Computed values

Compound & System & Method & Remark & Result \\
\hline
P6_3mc GaN with a substitutional S_N concentration of 9.2×10²⁰ cm⁻³ (2.08% of N sites) & periodic neutral impurities, r2SCAN lattice of the undoped host, spin-orbit coupling neglected & TASK on r2SCAN geometries & the same calculation in HSE06 missed its lab check & Fermi energy referenced to the VBM 4.129 eV; optical band gap widening 1.308 eV; m*_opt (electrons) 0.410 m0; unscreened plasma frequency 1.76 eV \\
Ru (0001), bare & reaction Ti(NMe2)4 → C8H23N4Ti* + H* (by C-H scission; Ti(NMe2)4 = tetrakis(dimethylamido)titanium) at a full inhibitor layer of aniline (bound by aniline → C6H6N* + ½ H2; 1.9 per nm²), less one molecule per cell,, surface cell area 1.57 nm², p = 10 Pa & transition-state theory on rev-vdW-DF2//r2SCAN+rVV10 & not checked against measurements; with estimated vibrations & log10 of the net rate per site in s⁻¹ at 150 °C, for this reaction in the absence of competing ones 4.2; log10 of the net rate per site in s⁻¹ at 250 °C, for this reaction in the absence of competing ones 4.2; log10 of the net rate per site in s⁻¹ at 350 °C, for this reaction in the absence of competing ones 4.1 \\
a-InGaZnO4 obtained at a quenching rate of 270 K ps⁻¹ & O atom (bonded to 2 In, 1 Ga and 1 Zn at 1.88 to 2.36 Å), melt-quench model no. 7, without defects & r2SCAN with semicore states & such values missed their lab check; a learned potential made the glass & ¹⁷O quadrupolar coupling constant C_Q 2.74 MHz \\
F on O's site in amorphous In-Ga-Zn oxide (In:Ga:Zn = 10:1:1) & mean over sites & HSE06 & a learned potential made the glass; not checked against measurements; some sites trap no further electrons; some of its traps are shallow in r2SCAN, and may ionise in a larger cell & transition level ε(+/-) measured down from the CBM -1.11 eV \\